rock-salt PbSe (space group Fm-3m), Pd on Pb's site by DD-RSH-CAM (remark: this charge state isn't settled) => shortest Pd–Se bond length, q = 0 2.56 Å, Δr(Pd) from the lattice site, q = 0 0.01 Å, shortest Pd–Se bond length, q = -2 2.54 Å, Δr(Pd) from the lattice site, q = -2 1.61 Å